Simulation summary

| formula | symmetry | case | lab value | theory | remark | result |
|---|---|---|---|---|---|---|
| BiSbSeTe2 | C2/m, #12 | 2D form, 3L | - | PBE+D3(BJ) | - | cleavage energy 0.4 J/m2 |
| hexagonal-diamond Ge | P63/mmc | (0001) surface, 13.2 Å film, hydrogen-capped | - | vdW-DF-cx | doubtful: the gap is so narrow that the bands may be crossed or inverted | calculated smallest direct gap 0.072 eV |
| AlAs (aluminum arsenide) | - | neutral aluminum interstitial, supercell size: 32 atoms, chemical potential limit: Al-rich | - | DFT (LDA) | doubtful: it includes the strain energy of another functional's geometry | defect formation energy 3.3 eV |
| Ta2Mo (001) surface | Fmmm, #69 | d_slab = 20.4 Å | - | SCAN | - | work function 4.7 eV |
| Hf3WSi8 | Amm2, #38 | substitutional tantalum impurity at the hafnium site (site 2 of 2), sublattice concentration 1/12 | - | PET-OMat-S (machine-learned potential) | doubtful: the cells may differ in a second way, such as a distortion that only some of them made, so their differences needn't come from the stated change | substitution energy 0.7 eV |
| HfPbSi4N8 | P1, #1 | - | - | DFT-r2SCAN | - | hole mass (harmonic mean over directions) 1.213 m_e |
| InGa2AlO6 | R3 | Pb substituting for Al, 1 in 4 | - | DFT-r2SCAN | - | net spin moment of the cell 0.925 μB; largest spin moment on one atom 0.238 μB |
| MgZnO2 | R-3m | neutral F interstitial, 28-atom cell | Mg0.5Zn0.5O (alloy): band gap = 4.5 eV (film, metastable solid solution) | DFT-PBEsol | - | calculated widest gap near the Fermi level 1.029 eV; calculated gap between filled and empty levels 1.029 eV |
| hexagonal rubidium antimonide | P63/mmc, #194 | substitutional tin impurity at the antimony site, sublattice concentration 1/6 | - | DFT-HSE06 | doubtful | net spin moment of the cell 1 μB |
| LiAg2Cd | P4/mmm | (110) surface, 4.5 Å film | - | PBE+D3(BJ) | doubtful: it includes the strain energy of another functional's geometry | surface energy 1.1 J/m2 |
| Sr2HfSnO6 | I4/m, #87 | - | - | DFT-PBEsol | - | mean electron mass 0.38 m_e |
| PbSb2O6-type CaSb2O6 | P-31m | (11-20) surface, 10.5 Å film | - | PBE+D4 | - | ionization energy 7.1 eV |